Q: What does r²SCAN+rVV10 give for AlGaAs2 (100) (P-4m2) [zincblende (110)] covered by CoAl (110) (Pm-3m)?
A: The shortest interatomic distance across the interface is 2.28 Å and the interface dipole is 0.655 eV.

Q: What does r2SCAN meta-GGA give for Pa3Al (Pm-3m)?
A: The K_0 is 101 GPa.

Task: estimate the r2SCAN meta-GGA result for Ru3La on an a-HfO2 substrate (remark: a learned potential made the glass).
Answer: workfunction of the detached gate metal 2.59 eV and rigid work of separation 2.35 J m-2

Task: estimate the r²SCAN+rVV10 result for Pm-3m PbTiO3(110) on R-3c AlF3(10-14).
Answer: separation work 1.67 J m-2, shortest interatomic distance across the interface 1.75 Å and interface dipole -3.84 eV

Task: estimate the r²SCAN+rVV10 result for PtS2 on PtSeS.
Answer: interface binding energy 14.9 meV/Å², vertical distance between the layers 3.31 Å and interface dipole -0.0274 eV

Q: What does r²SCAN+rVV10 with HSE06 band edges give for SrTiO3 (100) (Pm-3m) contacted by TiAl (110) (P4/mmm) (remark: this method failed a lab check: a barrier's change between two metals on one substrate)?
A: The electron Schottky barrier is 0.210 eV and the hole Schottky barrier is 3.13 eV.

Task: estimate the r²SCAN+rVV10 result for GaSe (0001) (P63/mmc) covered by BaPdS2 (010) (Cmcm), fit 2.
Answer: separation work 0.310 J m-2, shortest interatomic distance across the interface 3.35 Å and interface dipole -0.482 eV

Task: estimate the r²SCAN+rVV10 with HSE06 band edges result for MoSe2 (0001) (P63/mmc) with a ScAlN2 (100) (Pmc21) [wurtzite (11-20)] overlayer.
Answer: VBM of ScAlN2 relative to MoSe2 0.665 eV and CBM of ScAlN2 relative to MoSe2 3.47 eV